DFT results

| formula | symmetry | case | method | remark | result |
|---|---|---|---|---|---|
| zinc blende gallium phosphide | #216 | Si substituting for Ga adjacent to the Ga vacancy (Si_Ga–V_Ga), charge +1, spin 3/2, about Cs symmetry, nucleus: Ga with 4 P at 2.34 to 2.39 Å, 5.98 Å from the atom with the most spin, mean of 2 alike | HSE06 hybrid DFT | the ground state is unsure; the isotropic part lacks core polarization | isotropic ⁶⁹Ga hyperfine coupling a -18.9 MHz; axial ⁶⁹Ga hyperfine coupling b (A∥ = a + 2b) 1.15 MHz |
| N on O's site in amorphous In-Ga-Zn oxide (In:Ga:Zn = 2:3:1) | - | at an O site originally bonded to Ga at 1.98 Å, In at 2.14 Å, In at 2.20 Å, In at 2.28 Å | r2SCAN meta-GGA | a learned potential made the glass; not checked against measurements, and a related check on crystals missed; the RPA puts such levels lower in energy; one site in one model | transition level below conduction band (+1/-1) 0.40 eV |
| amorphous phase of ZrO₂ | - | reaction Zr-O + CH3OH → Zr-OCH3 + H-O of one molecule with one Zr-O bond, scission of a representative 2.13 Å bond, with 6 O around the attacked zirconium and 3 Zr around the leaving oxygen, whose other bonds lie 110° and 143° from it | r²SCAN on r²SCAN+rVV10 geometries | the same calculation in r2SCAN+rVV10 missed its lab check on reaction energies; a learned potential made the glass; other bonds change too; the search is unsure in glasses with a metal; the molecule splits at another bond first; the attacked bond doesn't fully break | reaction energy (from the free gas and the empty glass, negative if favourable) 2.66 eV |
| otherwise hydrogen-covered germanium (001)-(2×1) surface | - | reaction H2O(g) → OH* + H* (dissociative adsorption; OH goes to the Sn atom and H to the Ge atom) at the two atoms of one dimer (bare Ge and bare Sn), cell cross-section 2.56 nm² parallel to the surface | r²SCAN+rVV10 | - | O-Sn distance at the transition state (a bond that the reaction forms) 2.14 Å; H-Ge distance at the transition state (a bond that the reaction forms) 1.75 Å; O-H distance at the transition state (a bond that the reaction breaks) 1.43 Å; lower bound on the transition state's imaginary frequency 1149 cm-1 |